formula & symmetry & functional & cell volume per atom [Å3/atom] \\
\hline
cobalt hafnium silicide Co$_2$HfSi$_2$ & I4/mmm, tetragonal & optB88-vdW & 13.4 \\